{"compound": "Cs₂PbBr₆", "space_group": "Fm3̄m", "method": "HSEsol", "theoretical band gap [eV]": 1.36}
{"compound": "ZrSe₂S", "space_group": "P2₁/m", "method": "r2SCAN+rVV10", "magnetic moment per atom [μB/atom]": 0.00}
{"compound": "NiMn₂Cl₆", "space_group": "Pnnm", "method": "r2SCAN+U", "calculated density [g/cc]": 3.28}
{"compound": "CeVO₄", "space_group": "P3₁21", "method": "DFT (r2SCAN)", "ΔHf [eV/atom]": -3.17}